First-principles data

Q: What does r2SCAN meta-GGA give for TaN [I41md]?
A: The density is 15.02 g/cm³ and the cohesive energy is 7.67 eV/atom.
When TaN (hexagonal, P-62m) is measured, the cohesive energy is 7.8 eV per atom (atomization enthalpy at 298 K, thermochemical cycle). When TaN (phase not stated) is measured, the density is 14.1 g/cm³ (X-ray density).

Task: estimate the r2SCAN meta-GGA result for KBaCu [P3̄m1, trigonal].
Answer: density 2.77 g/cm³, energy above competing phases 8 meV/atom, cohesive energy 2.28 eV/atom and states at Fermi level 0.72 per eV per atom